Simulation summary

Compound  System  Method  Remark  Result
polar orthorhombic (Pca21) ZrO2 with Ca on 3.12% of the cation sites and compensating vacancies on 1.56% of the O sites  (001) film, -3% biaxial strain, one Zr31CaO63 SQS  HSE06 on r2SCAN+rVV10 geometries  not checked against measurements  calculated VBM–CBM gap (counting any defect levels) 5.08 eV
germanium  interstitial H, q = -1  HSE  from a small supercell, whose images affect the defect strongly  8th to 10th shortest H–Ge interatomic distance 2.96 angstrom; H–Ge stretching force constant for the 8th to 10th nearest Ge atoms 0.1 eV/Å²